Simulation summary

r2SCAN+rVV10 shifted to the HSE06 gap run on ScLiGeSe3 (P2_1/m) finished: theoretical onset above band gap = 0.14 eV, onset of direct absorption at 10 per μm = 2.64 eV, direct absorption at 589 nm = 3.4 per μm, efficiency of an ideal solar cell 0.5 μm thick by direct absorption = 24.0 %
r2SCAN shifted to the HSE06 gap run on Hf3N4 (C2/m) finished: theoretical onset above band gap = 0.26 eV, onset of direct absorption at 10 per μm = 2.74 eV, direct absorption at 589 nm = 0.93 per μm, efficiency of an ideal solar cell 0.5 μm thick by direct absorption = 17.7 %
r2SCAN+rVV10 shifted to the HSE06 gap run on CdInAlTeSe3 (P1) finished: theoretical onset above band gap = 0.13 eV, onset of direct absorption at 10 per μm = 3.01 eV, direct absorption at 589 nm = 0.00 per μm, efficiency of an ideal solar cell 0.5 μm thick by direct absorption = 16.6 %
r2SCAN shifted to the HSE06 gap run on potassium silver oxide K4Ag3O6 (C2/m) finished: theoretical onset above band gap = 0.01 eV, onset of direct absorption at 10 per μm = 1.05 eV, direct absorption at 589 nm = 0.00 per μm, efficiency of an ideal solar cell 0.5 μm thick by direct absorption = 19.5 %
r2SCAN+rVV10 shifted to the HSE06 gap run on rubidium potassium beryllium phosphide Rb2K2BeP2 (R-3m) finished: theoretical onset above band gap = 0.78 eV, onset of direct absorption at 10 per μm = 2.79 eV, direct absorption at 589 nm = 0.19 per μm, efficiency of an ideal solar cell 0.5 μm thick by direct absorption = 10.8 %
r2SCAN shifted to the HSE06 gap run on Ag4SeO4I2 (Pna2_1) finished: theoretical onset above band gap = 0.73 eV, onset of direct absorption at 10 per μm = 3.77 eV, direct absorption at 589 nm = 0.00 per μm, efficiency of an ideal solar cell 0.5 μm thick by direct absorption = 7.5 %
r2SCAN shifted to the HSE06 gap run on AlAgSeS (Cc) finished: theoretical onset above band gap = 0.18 eV, onset of direct absorption at 10 per μm = 4.14 eV, direct absorption at 589 nm = 0.00 per μm, efficiency of an ideal solar cell 0.5 μm thick by direct absorption = 6.5 %
r2SCAN+rVV10 shifted to the HSE06 gap run on sodium thallium tin chloride Na2TlSn2Cl7 (Imm2) finished: theoretical onset above band gap = 0.00 eV, onset of direct absorption at 10 per μm = 3.02 eV, direct absorption at 589 nm = 0.00 per μm, efficiency of an ideal solar cell 0.5 μm thick by direct absorption = 12.8 %
r2SCAN+rVV10 shifted to the HSE06 gap run on HgGe2S2 (R-3m) finished: theoretical onset above band gap = 0.70 eV, onset of direct absorption at 10 per μm = 1.62 eV, direct absorption at 589 nm = 33 per μm, efficiency of an ideal solar cell 0.5 μm thick by direct absorption = 7.9 %
r2SCAN+rVV10 shifted to the HSE06 gap run on Rb8As2Te (Immm) finished: theoretical onset above band gap = 0.33 eV, onset of direct absorption at 10 per μm = 2.09 eV, direct absorption at 589 nm = 11 per μm, efficiency of an ideal solar cell 0.5 μm thick by direct absorption = 21.4 %
r2SCAN+rVV10 shifted to the HSE06 gap run on AgCeSrSe2S (Cmcm) finished: theoretical onset above band gap = 0.55 eV, onset of direct absorption at 10 per μm = 4.56 eV, direct absorption at 589 nm = 0.00 per μm, efficiency of an ideal solar cell 0.5 μm thick by direct absorption = 2.7 %
r2SCAN+rVV10 shifted to the HSE06 gap run on barium strontium mercury arsenide BaSrHgAs2 (Cmc2_1) finished: theoretical onset above band gap = 0.23 eV, onset of direct absorption at 10 per μm = 1.82 eV, direct absorption at 589 nm = 14 per μm, efficiency of an ideal solar cell 0.5 μm thick by direct absorption = 20.5 %
r2SCAN shifted to the HSE06 gap run on cerium neptunium sulfide CeNpS4 (P4/mmm) finished: theoretical onset above band gap = 0.15 eV, onset of direct absorption at 10 per μm = 1.97 eV, direct absorption at 589 nm = 25 per μm, efficiency of an ideal solar cell 0.5 μm thick by direct absorption = 25.0 %
r2SCAN shifted to the HSE06 gap run on GaInZnSe2S2 (C2) finished: theoretical onset above band gap = 0.11 eV, onset of direct absorption at 10 per μm = 3.53 eV, direct absorption at 589 nm = 0.00 per μm, efficiency of an ideal solar cell 0.5 μm thick by direct absorption = 10.3 %
r2SCAN+rVV10 shifted to the HSE06 gap run on C15H12S8 (P2_1/c) finished: theoretical onset above band gap = 0.12 eV, onset of direct absorption at 10 per μm = 3.51 eV, direct absorption at 589 nm = 0.00 per μm, efficiency of an ideal solar cell 0.5 μm thick by direct absorption = 6.9 %
r2SCAN shifted to the HSE06 gap run on calcium silver selenide CaAg2Se2 (P-3m1) finished: theoretical onset above band gap = 0.07 eV, onset of direct absorption at 10 per μm = 2.93 eV, direct absorption at 589 nm = 5.9 per μm, efficiency of an ideal solar cell 0.5 μm thick by direct absorption = 29.3 %
r2SCAN+rVV10 shifted to the HSE06 gap run on calcium mercury uranium bromide CaHgUBr6 (P-31c) finished: theoretical onset above band gap = 0.17 eV, onset of direct absorption at 10 per μm = 2.08 eV, direct absorption at 589 nm = 12 per μm, efficiency of an ideal solar cell 0.5 μm thick by direct absorption = 18.7 %
r2SCAN shifted to the HSE06 gap run on CmWN3 (Ama2) finished: theoretical onset above band gap = 0.34 eV, onset of direct absorption at 10 per μm = 3.23 eV, direct absorption at 589 nm = 0.00 per μm, efficiency of an ideal solar cell 0.5 μm thick by direct absorption = 9.0 %
r2SCAN+rVV10 shifted to the HSE06 gap run on Fr3RbSe2 (P-4m2) finished: theoretical onset above band gap = 0.70 eV, onset of direct absorption at 10 per μm = 3.41 eV, direct absorption at 589 nm = 0.00 per μm, efficiency of an ideal solar cell 0.5 μm thick by direct absorption = 5.5 %
r2SCAN shifted to the HSE06 gap run on Gd6PoO12 (R-3) finished: theoretical onset above band gap = 0.19 eV, onset of direct absorption at 10 per μm = 3.82 eV, direct absorption at 589 nm = 0.00 per μm, efficiency of an ideal solar cell 0.5 μm thick by direct absorption = 6.8 %
r2SCAN+rVV10 shifted to the HSE06 gap run on Cs2TeI4Br2 (I4/mmm) finished: theoretical onset above band gap = 0.44 eV, onset of direct absorption at 10 per μm = 2.36 eV, direct absorption at 589 nm = 0.00 per μm, efficiency of an ideal solar cell 0.5 μm thick by direct absorption = 12.8 %
r2SCAN+rVV10 shifted to the HSE06 gap run on cerium cadmium bromide CeCdBr6 (C2/m) finished: theoretical onset above band gap = 0.17 eV, onset of direct absorption at 10 per μm = 2.57 eV, direct absorption at 589 nm = 0.00 per μm, efficiency of an ideal solar cell 0.5 μm thick by direct absorption = 12.4 %
r2SCAN shifted to the HSE06 gap run on Cm2Ti2O5S2 (I4/mmm) finished: theoretical onset above band gap = 0.86 eV, onset of direct absorption at 10 per μm = 3.60 eV, direct absorption at 589 nm = 0.032 per μm, efficiency of an ideal solar cell 0.5 μm thick by direct absorption = 6.4 %
r2SCAN+U+rVV10 shifted to the HSE06 gap run on cesium titanium iodide Cs2TiI5 (I4mm) finished: theoretical onset above band gap = 0.60 eV, onset of direct absorption at 10 per μm = 3.54 eV, direct absorption at 589 nm = 0.00 per μm, efficiency of an ideal solar cell 0.5 μm thick by direct absorption = 2.9 %
r2SCAN+U shifted to the HSE06 gap run on FeP4O12 (Pnma) finished: theoretical onset above band gap = 0.18 eV, onset of direct absorption at 10 per μm = 3.37 eV, direct absorption at 589 nm = 0.00 per μm, efficiency of an ideal solar cell 0.5 μm thick by direct absorption = 6.5 %
r2SCAN shifted to the HSE06 gap run on potassium gold carbide KAuC2 (P4/mmm) finished: theoretical onset above band gap = 0.46 eV, onset of direct absorption at 10 per μm = 3.27 eV, direct absorption at 589 nm = 0.00 per μm, efficiency of an ideal solar cell 0.5 μm thick by direct absorption = 2.4 %
r2SCAN+rVV10 shifted to the HSE06 gap run on PbTe (Cm) finished: theoretical onset above band gap = 0.42 eV, onset of direct absorption at 10 per μm = 1.90 eV, direct absorption at 589 nm = 21 per μm, efficiency of an ideal solar cell 0.5 μm thick by direct absorption = 22.8 %
r2SCAN shifted to the HSE06 gap+SOC run on lithium lanthanum thorium nitride LiLaTh2N4 (Cmcm) finished: theoretical onset above band gap = 0.83 eV, onset of direct absorption at 10 per μm = 3.11 eV, direct absorption at 589 nm = 0.93 per μm, efficiency of an ideal solar cell 0.5 μm thick by direct absorption = 13.3 %
r2SCAN+rVV10 shifted to the HSE06 gap run on Sr3Ba3As2P4 (P-62m) finished: theoretical onset above band gap = 0.70 eV, onset of direct absorption at 10 per μm = 2.04 eV, efficiency of an ideal solar cell 0.5 μm thick by direct absorption = 14.5 %
r2SCAN shifted to the HSE06 gap run on Ca2SrPN (P4/mmm) finished: theoretical onset above band gap = 0.10 eV, onset of direct absorption at 10 per μm = 2.59 eV, direct absorption at 589 nm = 3.3 per μm, efficiency of an ideal solar cell 0.5 μm thick by direct absorption = 27.9 %
r2SCAN+rVV10 shifted to the HSE06 gap run on thallium yttrium uranium sulfide Tl2Y2US6 (C2/m) finished: theoretical onset above band gap = 0.17 eV, onset of direct absorption at 10 per μm = 4.33 eV, direct absorption at 589 nm = 0.00 per μm, efficiency of an ideal solar cell 0.5 μm thick by direct absorption = 4.3 %
r2SCAN shifted to the HSE06 gap run on magnesium niobium vanadium oxide MgNbVO6 (P4_2nm) finished: theoretical onset above band gap = 0.42 eV, onset of direct absorption at 10 per μm = 2.83 eV, direct absorption at 589 nm = 0.00 per μm, efficiency of an ideal solar cell 0.5 μm thick by direct absorption = 9.2 %